Calculated properties

Q: What does DD-PBE0 on HSE06 geometries give for the Fe–Li complex (Fe_Ga–Li_Ga) in hexagonal gallium nitride (charge -2, spin 5/2, about Cs symmetry, nucleus: Ga with 4 N at 1.88 to 1.99 Å, 3.14 Å from the atom with the most spin, mean of 2 alike)?
A: The nuclear quadrupole coupling constant (NQCC) of gallium-69 is -18.5 MHz and the local spin population from Voronoi analysis is 0.019 electrons.